LAK gives Pb₅ZnSeTe₅ [P3m1, no. 156] (remark: doubtful: it includes the strain energy of another functional's geometry) a formation energy of -0.4 eV per atom.
MACE-MPA-0 (machine-learned potential) gives TbInS₂ [R3̄m, no. 166] (remark: without LO-TO splitting) a highest zone-center phonon frequency of 260 cm⁻¹.
PBEsol gives Pb2P3O10 [Cm] a density of states within about 0.4 eV of the Fermi level of 0.307 states/eV per atom.
HSE06 predicts that MnAgGa₂Te₄ [I4̄2m, no. 121] has a volume of 32 Å³ per atom.